{"formula": "As₃Ga₇P₄", "sg": "R3m", "xc": "GFN1-xTB (tight binding)", "elastic tensor component C44 [GPa]": 31.37, "Poisson's ratio (Hill)": 0.266, "calculated Vickers hardness (empirical relation) [GPa]": 5.304, "speed of sound (longitudinal, polycrystalline) [km/s]": 5.063, "S-wave velocity of the polycrystalline material [km/s]": 2.857, "ΘD (elastic) [K]": 332.4}